Relaxed structures from a DFT study of Cr on Si's site at the Si core of the basal 90° Shockley partial in SiC (P63mc)

They can include metastable forms and reference structures, such as a clean host or a free molecule. Learned potentials proposed many of the starting structures, and made any amorphous part.

The defect in the dipole's cell (C448CrSi447, charge -2, net moment 2.1 μB), relaxed in r2SCAN:
896
Lattice="19.5527 -20.1928 -1.5565 17.7566 20.1928 1.5522 0 0 12.3107" pbc="T T T"
C 8.889 -5.504 -0.064
C 17.579 -17.965 -0.014
Si 19.37 -17.343 -0.008
C 19.458 -15.448 -0.011
Si 15.942 -14.797 -0.011
Si 21.246 -14.825 -0.012
C 15.975 -12.903 -0.011
C 21.289 -12.92 -0.013
Si 14.21 -12.276 -0.012
Si 19.517 -12.289 -0.012
Si 24.857 -12.309 -0.02
C 14.207 -10.4 -0.013
C 19.523 -10.395 -0.012
C 24.866 -10.397 -0.015
Si 12.43 -9.792 -0.015
Si 17.745 -9.765 -0.012
Si 23.085 -9.754 -0.013
Si 28.432 -9.758 -0.017
C 12.412 -7.916 -0.02
C 17.72 -7.872 -0.011
C 23.076 -7.843 -0.01
C 28.44 -7.831 -0.01
Si 8.883 -7.354 -0.036
Si 14.171 -7.283 -0.013
Si 19.49 -7.24 -0.009
Si 24.859 -7.194 -0.009
Si 30.232 -7.203 -0.019
C 14.129 -5.405 -0.009
C 19.436 -5.35 -0.007
C 24.831 -5.283 -0.004
C 30.258 -5.291 -0.024
Si 10.643 -4.886 -0.02
Si 5.407 -4.812 -0.022
Si 15.874 -4.748 -0.006
Si 21.203 -4.704 -0.009
Si 32.075 -4.685 -0.012
Si 26.622 -4.606 0.025
C 10.651 -3.055 -0.01
C 5.489 -2.926 -0.019
C 15.773 -2.857 0.001
C 21.086 -2.81 -0.01
C 32.156 -2.781 -0.016
Si 13.988 -2.253 0.003
Si 3.787 -2.236 0.01
Si 19.269 -2.197 -0.004
Si 24.658 -2.106 0.012
Si 30.358 -2.105 -0.029
C 13.783 -0.365 0.027
C 19.055 -0.312 0
C 36.009 -0.305 -0.004
C 26.566 -2.672 0.079
C 4.052 -0.346 0.071
Si 5.929 0.247 0.123
Si 11.988 0.231 0.071
Cr 27.283 0.406 0.342
Si 9.402 0.208 1.201
C 8.07 -3.027 1.362
C 8.965 2.097 1.413
C 20.232 -17.98 1.532
C 22.123 -15.465 1.529
C 16.811 -15.43 1.527
Si 18.588 -14.811 1.527
Si 23.922 -14.85 1.521
C 13.329 -12.881 1.527
C 18.629 -12.912 1.527
C 23.959 -12.937 1.521
Si 16.862 -12.282 1.526
Si 22.183 -12.295 1.525
C 11.55 -10.411 1.525
C 16.862 -10.397 1.526
C 22.192 -10.393 1.526
C 27.54 -10.408 1.521
Si 9.774 -9.809 1.521
Si 15.086 -9.777 1.526
Si 20.41 -9.761 1.527
Si 25.76 -9.752 1.524
C 9.765 -7.943 1.51
C 15.063 -7.892 1.525
C 20.391 -7.861 1.529
C 25.76 -7.831 1.529
Si 11.529 -7.325 1.524
Si 16.825 -7.256 1.528
Si 22.168 -7.223 1.529
Si 27.546 -7.183 1.532
C 6.256 -5.457 1.514
C 11.508 -5.464 1.528
C 16.772 -5.37 1.532
C 22.119 -5.329 1.531
C 27.553 -5.266 1.544
Si 8.028 -4.876 1.456
Si 13.241 -4.786 1.529
Si 18.527 -4.725 1.532
Si 23.894 -4.671 1.533
Si 29.381 -4.653 1.529
C 2.886 -2.872 1.541
C 13.167 -2.896 1.541
C 18.412 -2.833 1.535
C 23.778 -2.779 1.535
C 29.447 -2.765 1.529
Si 6.37 -2.356 1.526
Si 11.395 -2.309 1.526
Si 16.611 -2.216 1.542
Si 21.944 -2.173 1.533
Si 33.108 -2.17 1.529
C 21.699 -0.292 1.531
C 33.355 -0.28 1.504
Si 19.901 0.328 1.539
Si 35.156 0.337 1.524
Si 29.888 0.406 1.546
Si 25.155 0.501 1.461
C 14.38 2.179 1.55
C 19.727 2.221 1.542
Si 5.178 2.798 1.542
Si 10.748 2.759 1.515
Si 16.153 2.821 1.545
Si 21.476 2.862 1.54
Si 31.853 2.894 1.544
C 5.251 4.699 1.535
C 10.688 4.662 1.53
C 16.067 4.713 1.542
C 21.398 4.748 1.544
C 31.925 4.783 1.543
Si 7.056 5.309 1.509
Si 12.468 5.317 1.538
Si 17.839 5.354 1.542
Si 23.154 5.396 1.547
Si 28.426 5.449 1.544
C 7.082 7.231 1.526
C 12.446 7.227 1.54
C 17.799 7.25 1.542
C 23.12 7.279 1.545
C 28.428 7.32 1.541
Si 10.656 7.856 1.537
Si 16.014 7.87 1.542
Si 21.345 7.884 1.543
Si 26.653 7.91 1.545
C 10.658 9.773 1.541
C 16.007 9.765 1.543
C 21.329 9.764 1.541
C 26.645 9.775 1.536
Si 14.228 10.403 1.543
Si 19.559 10.395 1.542
Si 24.869 10.38 1.538
C 24.866 12.25 1.534
C 14.25 12.309 1.546
C 19.571 12.286 1.543
Si 16.038 12.931 1.546
Si 21.347 12.898 1.541
C 16.094 14.823 1.549
C 21.388 14.78 1.542
Si 17.889 15.45 1.549
Si 27.646 -2.084 1.638
C 11.153 -0.421 1.592
C 1.343 -0.318 1.55
C 16.39 -0.331 1.558
Si 3.148 0.305 1.568
Si 14.569 0.285 1.583
C 3.353 2.194 1.551
C 30.08 2.299 1.558
C 24.928 2.364 1.556
Si 26.688 2.938 1.578
C 26.67 4.827 1.571
C 18.002 17.345 1.555
Si 16.252 17.996 1.553
C 6.742 -0.522 1.759
C 28.166 -0.304 1.925
C 8.275 -0.526 2.472
Si 8.807 -2.355 2.905
Si 8.882 -7.341 3.044
C 8.878 -5.48 3.019
Si 10.617 -4.831 3.049
C 24.382 -0.243 3.027
C 30.815 -0.235 3.028
Si 7.938 2.723 2.971
C 7.955 4.644 3.026
C 17.578 -17.964 3.066
Si 19.368 -17.342 3.068
C 19.457 -15.447 3.067
Si 15.955 -14.782 3.067
Si 21.245 -14.824 3.066
C 15.982 -12.895 3.067
C 21.288 -12.919 3.064
Si 14.212 -12.278 3.067
Si 19.516 -12.289 3.066
Si 24.858 -12.311 3.057
C 14.209 -10.403 3.066
C 19.522 -10.395 3.066
C 24.868 -10.398 3.063
Si 12.433 -9.796 3.063
Si 17.744 -9.767 3.066
Si 23.085 -9.756 3.065
Si 28.432 -9.758 3.063
C 12.418 -7.926 3.058
C 17.719 -7.873 3.067
C 23.074 -7.846 3.068
C 28.44 -7.83 3.071
Si 14.173 -7.284 3.062
Si 19.489 -7.241 3.068
Si 24.856 -7.199 3.068
Si 30.232 -7.202 3.074
C 14.132 -5.406 3.064
C 19.434 -5.351 3.071
C 24.827 -5.293 3.07
C 30.26 -5.288 3.082
Si 5.407 -4.818 3.064
Si 15.874 -4.746 3.07
Si 21.2 -4.706 3.07
Si 32.082 -4.69 3.073
Si 26.615 -4.621 3.077
C 5.494 -2.941 3.072
C 10.574 -2.936 3.056
C 15.77 -2.853 3.078
C 21.08 -2.815 3.071
C 32.173 -2.797 3.079
C 26.552 -2.701 3.088
Si 3.782 -2.246 3.08
Si 13.98 -2.247 3.085
Si 19.265 -2.198 3.074
Si 24.673 -2.119 3.054
Si 30.394 -2.095 3.066
C 3.97 -0.351 3.11
C 13.698 -0.365 3.139
C 19.046 -0.314 3.072
C 36 -0.303 3.074
Si 5.761 0.244 3.146
Si 0.502 0.323 3.093
Si 17.247 0.311 3.085
Si 22.553 0.356 3.056
Si 32.558 0.367 3.057
C 6.066 2.133 3.067
C 11.659 2.12 3.086
C 17.069 2.205 3.081
C 22.356 2.245 3.082
C 32.713 2.26 3.077
Si 2.485 2.829 3.092
Si 13.45 2.783 3.089
Si 18.827 2.842 3.078
Si 24.082 2.919 3.095
Si 34.487 2.871 3.077
Si 29.278 2.998 3.097
C 13.376 4.682 3.08
C 18.741 4.73 3.08
C 24.033 4.795 3.097
C 29.303 4.854 3.083
Si 9.758 5.279 3.064
Si 15.157 5.335 3.081
Si 20.503 5.371 3.08
Si 25.79 5.433 3.097
Si 31.073 5.435 3.081
C 9.761 7.209 3.074
C 15.123 7.239 3.081
C 20.463 7.262 3.081
C 25.771 7.307 3.087
Si 7.98 7.864 3.068
Si 13.334 7.861 3.081
Si 18.684 7.877 3.08
Si 23.997 7.899 3.083
Si 29.312 7.915 3.08
C 13.332 9.768 3.082
C 18.672 9.765 3.081
C 23.984 9.768 3.078
Si 11.552 10.421 3.08
Si 16.898 10.399 3.081
Si 22.212 10.388 3.079
C 11.567 12.344 3.083
C 16.918 12.297 3.083
C 22.217 12.269 3.079
Si 18.698 12.918 3.083
Si 23.99 12.868 3.072
Si 13.363 12.954 3.083
C 18.752 14.807 3.086
C 13.408 14.853 3.084
Si 20.537 15.428 3.084
Si 15.217 15.469 3.087
C 15.323 17.366 3.089
Si 18.908 17.981 3.094
Si 11.819 0.221 3.186
C 27.538 2.371 3.163
Si 27.877 0.557 3.514
Si 8.335 0.217 4.295
C 8.056 -3.006 4.495
Si 29.977 0.547 4.504
C 8.793 2.083 4.502
C 20.231 -17.978 4.607
Si 22.038 -17.357 4.611
C 22.122 -15.462 4.603
C 16.81 -15.433 4.606
Si 23.92 -14.851 4.596
Si 18.589 -14.81 4.607
C 13.325 -12.888 4.606
C 18.629 -12.912 4.605
C 23.959 -12.937 4.596
Si 16.862 -12.282 4.606
Si 22.183 -12.296 4.602
C 11.551 -10.409 4.602
C 16.862 -10.396 4.606
C 22.192 -10.394 4.604
C 27.539 -10.409 4.598
Si 9.774 -9.809 4.596
Si 15.086 -9.775 4.604
Si 20.411 -9.761 4.605
Si 25.76 -9.752 4.602
C 9.766 -7.944 4.582
C 15.062 -7.89 4.603
C 20.391 -7.86 4.607
C 25.759 -7.83 4.607
Si 11.528 -7.323 4.588
Si 16.824 -7.256 4.606
Si 22.169 -7.222 4.607
Si 27.543 -7.177 4.611
C 6.256 -5.462 4.596
C 11.507 -5.458 4.581
C 16.771 -5.37 4.609
C 22.122 -5.326 4.609
C 27.533 -5.247 4.624
Si 8.02 -4.867 4.555
Si 13.248 -4.797 4.603
Si 18.526 -4.725 4.61
Si 23.901 -4.669 4.609
Si 29.336 -4.599 4.608
C 2.889 -2.866 4.62
C 13.181 -2.917 4.613
C 18.41 -2.833 4.613
C 23.801 -2.77 4.606
C 29.333 -2.627 4.607
Si 11.415 -2.363 4.625
Si 6.374 -2.296 4.608
Si 16.612 -2.216 4.617
Si 21.947 -2.171 4.607
Si 33.125 -2.171 4.607
C 1.358 -0.318 4.641
C 16.403 -0.33 4.623
C 21.683 -0.293 4.586
C 33.368 -0.282 4.607
Si 14.594 0.288 4.64
Si 19.889 0.327 4.605
Si 35.161 0.338 4.617
Si 25.105 0.384 4.612
C 3.366 2.189 4.634
C 14.395 2.181 4.622
C 19.718 2.221 4.617
C 24.956 2.286 4.635
C 30.152 2.401 4.627
Si 10.678 2.686 4.597
Si 5.198 2.784 4.629
Si 16.16 2.824 4.62
Si 21.464 2.863 4.616
Si 31.898 2.94 4.62
C 10.655 4.621 4.61
C 5.258 4.689 4.615
C 16.072 4.715 4.619
C 21.393 4.751 4.619
C 26.662 4.837 4.647
C 31.947 4.813 4.619
Si 7.064 5.295 4.587
Si 12.451 5.296 4.616
Si 17.841 5.356 4.619
Si 23.144 5.412 4.622
Si 28.427 5.446 4.629
C 7.085 7.223 4.604
C 12.438 7.216 4.617
C 17.8 7.251 4.619
C 23.115 7.289 4.621
C 28.427 7.317 4.622
Si 10.654 7.856 4.614
Si 16.015 7.87 4.619
Si 21.341 7.888 4.62
Si 26.652 7.911 4.622
C 10.658 9.774 4.617
C 16.007 9.765 4.62
C 21.327 9.766 4.619
C 26.644 9.774 4.614
Si 14.229 10.406 4.62
Si 19.557 10.396 4.62
Si 24.869 10.383 4.615
C 14.25 12.312 4.621
C 19.57 12.286 4.621
C 24.867 12.255 4.611
Si 16.038 12.932 4.622
Si 21.345 12.898 4.619
C 16.094 14.824 4.624
C 21.387 14.778 4.62
Si 17.889 15.452 4.625
C 18.002 17.348 4.632
Si 16.25 17.997 4.629
Si 27.37 -2.059 4.671
C 6.59 -0.402 4.688
Si 3.175 0.3 4.666
Si 26.671 2.973 4.671
C 11.024 -0.534 4.836
C 26.866 -0.236 4.829
C 9.481 -0.553 5.512
Si 8.973 -2.384 5.97
C 17.583 -17.965 6.143
Si 19.372 -17.342 6.148
C 19.459 -15.448 6.145
Si 15.943 -14.797 6.144
Si 21.247 -14.825 6.143
C 15.975 -12.904 6.143
C 21.29 -12.92 6.142
Si 14.209 -12.276 6.143
Si 19.517 -12.289 6.143
Si 24.857 -12.309 6.135
C 14.206 -10.401 6.142
C 19.522 -10.395 6.144
C 24.866 -10.398 6.14
Si 12.431 -9.791 6.14
Si 17.744 -9.766 6.144
Si 23.085 -9.755 6.143
Si 28.433 -9.76 6.138
C 12.412 -7.916 6.135
C 17.72 -7.872 6.145
C 23.074 -7.845 6.146
C 28.442 -7.834 6.144
Si 8.883 -7.354 6.119
Si 14.171 -7.282 6.142
Si 19.489 -7.24 6.146
Si 24.857 -7.197 6.147
Si 30.233 -7.204 6.136
C 8.889 -5.504 6.091
C 14.13 -5.405 6.146
C 19.434 -5.35 6.148
C 30.261 -5.29 6.132
Si 10.643 -4.886 6.136
Si 5.407 -4.811 6.133
Si 15.875 -4.747 6.149
Si 21.2 -4.705 6.148
Si 32.08 -4.688 6.142
C 10.652 -3.055 6.146
C 5.488 -2.926 6.136
C 21.081 -2.811 6.147
C 32.166 -2.786 6.138
Si 30.379 -2.104 6.126
C 24.226 -0.259 6.117
C 30.676 -0.218 6.089
Si 22.484 0.35 6.136
Si 32.51 0.37 6.128
C 11.685 2.123 6.141
Si 7.947 2.723 6.091
C 7.958 4.646 6.125
Si 9.758 5.284 6.144
Si 7.98 7.864 6.146
C 24.827 -5.288 6.153
Si 26.618 -4.619 6.184
C 15.774 -2.856 6.157
C 26.561 -2.691 6.242
Si 13.989 -2.252 6.159
Si 3.787 -2.236 6.165
Si 19.264 -2.196 6.151
Si 24.639 -2.114 6.172
C 13.783 -0.365 6.183
C 4.051 -0.346 6.226
C 19.047 -0.312 6.154
C 36.012 -0.305 6.151
Si 11.989 0.231 6.226
Si 0.497 0.325 6.168
Si 17.238 0.311 6.166
C 6.097 2.141 6.183
C 17.065 2.204 6.162
C 22.342 2.247 6.153
C 32.707 2.257 6.156
C 27.512 2.357 6.223
Si 13.463 2.795 6.153
Si 18.824 2.84 6.159
Si 24.065 2.933 6.154
Si 29.269 2.947 6.175
Si 34.485 2.866 6.159
C 13.382 4.689 6.155
C 18.74 4.729 6.159
C 24.026 4.805 6.156
C 29.294 4.823 6.168
Si 15.16 5.338 6.156
Si 20.502 5.371 6.159
Si 25.783 5.444 6.176
Si 31.066 5.423 6.159
C 9.762 7.212 6.151
C 15.125 7.24 6.157
C 20.463 7.262 6.159
C 25.769 7.313 6.164
Si 13.335 7.86 6.155
Si 18.684 7.877 6.159
Si 23.994 7.902 6.16
Si 29.312 7.919 6.158
C 13.334 9.765 6.157
C 18.672 9.765 6.159
C 23.983 9.77 6.155
Si 11.554 10.416 6.157
Si 16.898 10.399 6.159
Si 22.211 10.389 6.157
C 11.573 12.332 6.161
C 16.917 12.297 6.161
C 22.216 12.269 6.157
Si 18.698 12.919 6.16
Si 23.991 12.865 6.151
Si 13.367 12.951 6.162
C 13.416 14.848 6.165
C 18.752 14.808 6.163
Si 20.537 15.431 6.162
Si 15.222 15.467 6.165
C 15.333 17.363 6.168
Si 18.91 17.982 6.174
Si 5.928 0.247 6.278
Si 27.162 0.539 6.533
Si 9.402 0.208 7.356
C 8.07 -3.027 7.517
Si 8.028 -4.876 7.612
Si 25.069 0.536 7.579
C 8.965 2.097 7.568
C 20.232 -17.98 7.689
C 22.123 -15.465 7.684
C 16.81 -15.432 7.682
Si 23.922 -14.85 7.677
Si 18.588 -14.811 7.682
C 13.329 -12.881 7.682
C 18.629 -12.912 7.682
C 23.959 -12.937 7.676
Si 16.861 -12.283 7.681
Si 22.183 -12.295 7.68
C 11.551 -10.409 7.68
C 16.862 -10.397 7.682
C 22.192 -10.393 7.682
C 27.54 -10.408 7.677
Si 9.774 -9.809 7.677
Si 15.086 -9.777 7.681
Si 20.41 -9.761 7.683
Si 25.76 -9.754 7.68
C 9.764 -7.942 7.665
C 15.063 -7.892 7.68
C 20.39 -7.861 7.685
C 25.761 -7.833 7.684
Si 11.529 -7.325 7.68
Si 16.824 -7.256 7.684
Si 22.167 -7.224 7.685
Si 27.549 -7.189 7.687
C 6.256 -5.456 7.67
C 11.508 -5.463 7.684
C 16.772 -5.37 7.687
C 22.116 -5.33 7.687
C 27.558 -5.277 7.696
Si 13.242 -4.786 7.684
Si 18.527 -4.725 7.688
Si 23.891 -4.673 7.69
Si 29.384 -4.657 7.685
C 2.886 -2.872 7.696
C 13.167 -2.896 7.697
C 18.412 -2.832 7.692
C 23.769 -2.782 7.693
C 29.458 -2.763 7.685
Si 6.37 -2.356 7.681
Si 11.395 -2.309 7.681
Si 16.611 -2.215 7.698
Si 21.937 -2.172 7.69
Si 33.117 -2.172 7.683
C 11.153 -0.421 7.747
C 1.342 -0.318 7.707
C 16.39 -0.33 7.716
C 21.676 -0.291 7.687
C 33.366 -0.282 7.663
Si 3.148 0.305 7.724
Si 14.569 0.286 7.739
Si 19.888 0.328 7.696
Si 35.162 0.337 7.682
Si 29.94 0.393 7.672
C 3.352 2.194 7.707
C 14.38 2.179 7.705
C 19.721 2.222 7.697
C 30.089 2.289 7.71
C 24.906 2.393 7.705
Si 5.178 2.798 7.698
Si 10.748 2.759 7.671
Si 16.152 2.821 7.701
Si 21.468 2.864 7.696
Si 31.862 2.892 7.698
C 5.251 4.699 7.691
C 10.688 4.661 7.685
C 16.068 4.713 7.698
C 21.394 4.751 7.699
C 31.925 4.781 7.697
C 26.663 4.854 7.722
Si 7.056 5.309 7.664
Si 12.468 5.316 7.694
Si 17.839 5.354 7.698
Si 23.147 5.404 7.704
Si 28.426 5.458 7.702
C 7.082 7.231 7.681
C 12.446 7.227 7.695
C 17.799 7.25 7.698
C 23.117 7.285 7.699
C 28.427 7.325 7.696
Si 10.656 7.855 7.692
Si 16.014 7.87 7.697
Si 21.342 7.886 7.698
Si 26.651 7.916 7.7
C 10.659 9.772 7.696
C 16.007 9.764 7.698
C 21.328 9.765 7.696
C 26.644 9.779 7.691
Si 14.228 10.403 7.698
Si 19.558 10.396 7.698
Si 24.868 10.382 7.694
C 14.25 12.308 7.7
C 19.571 12.287 7.699
C 24.865 12.251 7.689
Si 16.038 12.931 7.7
Si 21.346 12.899 7.696
C 16.095 14.823 7.703
C 21.388 14.78 7.697
Si 17.889 15.45 7.704
C 18.003 17.344 7.71
Si 16.254 17.996 7.707
Si 27.663 -2.093 7.75
C 28.182 -0.243 7.847
Si 26.661 2.996 7.75
C 6.742 -0.522 7.914
C 8.275 -0.526 8.627
Si 8.807 -2.355 9.06
Si 7.938 2.722 9.126
C 17.574 -17.965 9.222
Si 19.365 -17.342 9.224
C 19.455 -15.448 9.222
Si 15.952 -14.785 9.221
Si 21.244 -14.824 9.222
C 15.981 -12.897 9.222
C 21.288 -12.92 9.219
Si 14.212 -12.278 9.222
Si 19.516 -12.289 9.221
Si 24.858 -12.311 9.213
C 14.209 -10.403 9.221
C 19.522 -10.395 9.222
C 24.868 -10.398 9.219
Si 12.433 -9.796 9.219
Si 17.744 -9.767 9.222
Si 23.085 -9.756 9.221
Si 28.432 -9.759 9.219
C 12.418 -7.926 9.214
C 17.719 -7.873 9.223
C 23.074 -7.846 9.223
C 28.441 -7.832 9.227
Si 8.882 -7.341 9.2
Si 14.173 -7.284 9.218
Si 19.489 -7.241 9.224
Si 24.857 -7.199 9.223
Si 30.233 -7.205 9.229
C 8.878 -5.48 9.174
C 14.132 -5.406 9.219
C 19.434 -5.351 9.227
C 24.828 -5.293 9.224
C 30.262 -5.292 9.237
Si 5.407 -4.818 9.219
Si 10.617 -4.831 9.204
Si 15.874 -4.746 9.226
Si 21.2 -4.705 9.227
Si 32.085 -4.696 9.228
Si 26.62 -4.625 9.219
C 5.494 -2.941 9.227
C 10.574 -2.936 9.211
C 15.77 -2.853 9.234
C 21.08 -2.813 9.23
C 32.183 -2.803 9.233
C 26.566 -2.713 9.207
Si 3.782 -2.246 9.236
Si 13.98 -2.247 9.241
Si 19.266 -2.197 9.232
Si 24.681 -2.107 9.2
Si 30.41 -2.111 9.226
C 19.047 -0.313 9.234
C 36 -0.303 9.234
C 24.368 -0.23 9.159
C 30.815 -0.249 9.177
Si 17.248 0.312 9.244
Si 22.547 0.359 9.205
Si 32.558 0.361 9.212
C 6.066 2.133 9.223
C 11.659 2.12 9.241
C 17.069 2.205 9.238
C 22.349 2.249 9.235
C 32.713 2.255 9.232
Si 2.485 2.829 9.248
Si 13.45 2.783 9.245
Si 18.826 2.842 9.236
Si 34.487 2.87 9.232
Si 29.276 2.995 9.243
C 7.955 4.644 9.181
C 13.377 4.682 9.235
C 18.741 4.73 9.236
C 29.303 4.852 9.234
Si 9.758 5.279 9.22
Si 15.157 5.335 9.237
Si 20.503 5.372 9.238
Si 31.072 5.434 9.236
C 9.762 7.209 9.229
C 15.123 7.239 9.237
C 20.464 7.262 9.237
C 25.768 7.317 9.241
Si 7.98 7.864 9.224
Si 13.334 7.861 9.236
Si 18.685 7.877 9.236
Si 23.994 7.902 9.239
Si 29.312 7.918 9.236
C 13.332 9.767 9.237
C 18.672 9.765 9.236
C 23.982 9.771 9.234
Si 11.552 10.42 9.235
Si 16.898 10.399 9.237
Si 22.211 10.39 9.235
C 11.568 12.342 9.238
C 16.918 12.297 9.239
C 22.216 12.27 9.234
Si 18.698 12.918 9.239
Si 23.99 12.868 9.228
Si 13.365 12.952 9.238
C 13.411 14.85 9.239
C 18.752 14.807 9.241
Si 20.537 15.428 9.239
Si 15.22 15.468 9.242
C 15.329 17.364 9.244
Si 18.908 17.981 9.25
C 3.97 -0.351 9.266
C 13.698 -0.365 9.296
Si 5.761 0.244 9.301
Si 11.819 0.221 9.342
Si 0.501 0.323 9.251
C 27.527 2.383 9.281
Si 24.071 2.931 9.256
C 24.028 4.806 9.251
Si 25.782 5.448 9.257
Si 27.858 0.561 9.542
Si 8.335 0.216 10.45
Si 29.942 0.543 10.631
C 9.765 -7.945 10.738
Si 11.528 -7.323 10.744
C 11.507 -5.458 10.737
Si 8.02 -4.867 10.71
C 8.056 -3.006 10.65
C 21.703 -0.29 10.748
Si 25.147 0.393 10.745
C 8.793 2.083 10.658
Si 7.064 5.295 10.742
C 20.23 -17.978 10.763
Si 22.037 -17.358 10.766
C 22.122 -15.463 10.759
C 16.807 -15.435 10.761
Si 23.92 -14.851 10.752
Si 18.587 -14.811 10.762
C 13.328 -12.885 10.761
C 18.628 -12.912 10.761
C 23.959 -12.937 10.752
Si 16.861 -12.282 10.761
Si 22.183 -12.296 10.757
C 11.551 -10.411 10.757
C 16.862 -10.396 10.761
C 22.192 -10.393 10.76
C 27.539 -10.409 10.754
Si 9.774 -9.811 10.752
Si 15.086 -9.775 10.759
Si 20.411 -9.76 10.76
Si 25.761 -9.751 10.758
C 15.062 -7.89 10.759
C 20.393 -7.859 10.762
C 25.76 -7.829 10.762
Si 16.824 -7.256 10.761
Si 22.171 -7.22 10.762
Si 27.543 -7.175 10.766
C 6.256 -5.463 10.752
C 16.771 -5.37 10.764
C 22.126 -5.324 10.764
C 27.534 -5.245 10.775
Si 13.248 -4.798 10.758
Si 18.527 -4.725 10.766
Si 23.906 -4.663 10.762
Si 29.336 -4.601 10.76
C 2.889 -2.866 10.776
C 13.181 -2.917 10.768
C 18.411 -2.833 10.77
C 23.812 -2.763 10.757
C 29.335 -2.635 10.752
Si 11.414 -2.363 10.781
Si 6.374 -2.296 10.763
Si 16.612 -2.216 10.773
Si 21.957 -2.169 10.762
Si 33.121 -2.172 10.766
Si 27.365 -2.051 10.791
C 6.59 -0.402 10.843
C 1.358 -0.318 10.798
C 16.404 -0.331 10.781
C 26.844 -0.274 10.76
C 33.354 -0.282 10.769
Si 3.175 0.3 10.822
Si 14.595 0.288 10.796
Si 19.9 0.328 10.765
Si 35.153 0.338 10.776
C 3.366 2.189 10.79
C 14.396 2.181 10.779
C 19.722 2.221 10.774
C 24.958 2.292 10.774
C 30.142 2.392 10.772
Si 10.678 2.686 10.753
Si 5.198 2.784 10.785
Si 16.16 2.824 10.777
Si 21.469 2.862 10.775
Si 31.889 2.934 10.772
Si 26.679 2.968 10.823
C 10.655 4.621 10.765
C 5.258 4.689 10.77
C 16.072 4.714 10.775
C 21.395 4.75 10.777
C 26.661 4.843 10.787
C 31.944 4.809 10.773
Si 12.451 5.296 10.771
Si 17.841 5.356 10.775
Si 23.147 5.411 10.784
Si 28.426 5.445 10.783
C 7.085 7.223 10.759
C 12.438 7.216 10.772
C 17.8 7.251 10.775
C 23.116 7.289 10.779
C 28.428 7.318 10.775
Si 10.654 7.855 10.769
Si 16.015 7.87 10.775
Si 21.342 7.888 10.776
Si 26.653 7.91 10.779
C 10.658 9.773 10.773
C 16.007 9.765 10.775
C 21.327 9.766 10.774
C 26.644 9.774 10.77
Si 14.229 10.405 10.775
Si 19.557 10.396 10.776
Si 24.869 10.383 10.771
C 14.25 12.311 10.777
C 19.57 12.286 10.777
C 24.867 12.254 10.766
Si 16.038 12.931 10.778
Si 21.345 12.898 10.775
C 16.094 14.824 10.78
C 21.387 14.778 10.776
Si 17.889 15.452 10.781
C 18.002 17.348 10.788
Si 16.25 17.996 10.786
C 11.023 -0.534 10.991
C 9.481 -0.553 11.667
Si 8.972 -2.384 12.125
C 30.618 -0.214 12.248
Si 7.947 2.723 12.246
C 24.286 -0.251 12.277
Si 0.495 0.324 12.323
Si 17.243 0.311 12.322
Si 22.525 0.353 12.295
Si 32.48 0.373 12.286
C 6.097 2.141 12.339
C 11.685 2.123 12.297
C 17.067 2.204 12.318
C 22.354 2.246 12.31
C 32.695 2.257 12.312
C 27.522 2.391 12.342
Si 13.462 2.795 12.308
Si 18.827 2.84 12.315
Si 24.086 2.916 12.311
Si 34.478 2.865 12.314
Si 29.257 2.951 12.322
C 7.958 4.646 12.28
C 13.382 4.689 12.311
C 18.741 4.729 12.315
C 24.034 4.794 12.314
C 29.302 4.831 12.319
Si 9.758 5.284 12.299
Si 15.16 5.338 12.312
Si 20.504 5.37 12.316
Si 25.793 5.429 12.333
Si 31.067 5.426 12.314
C 9.762 7.212 12.306
C 15.125 7.24 12.313
C 20.464 7.261 12.315
C 25.772 7.305 12.321
Si 7.98 7.864 12.301
Si 13.335 7.86 12.31
Si 18.685 7.877 12.315
Si 23.998 7.898 12.317
Si 29.313 7.916 12.314
C 13.334 9.765 12.313
C 18.672 9.764 12.314
C 23.985 9.768 12.311
Si 11.554 10.415 12.313
Si 16.898 10.399 12.315
Si 22.213 10.388 12.313
C 11.573 12.331 12.317
C 16.917 12.297 12.317
C 22.217 12.269 12.312
Si 18.698 12.919 12.316
Si 23.991 12.865 12.307
Si 13.366 12.95 12.318
C 13.415 14.848 12.322
C 18.752 14.808 12.319
Si 20.537 15.43 12.318
Si 15.221 15.468 12.321
C 15.331 17.364 12.325
Si 18.91 17.981 12.33
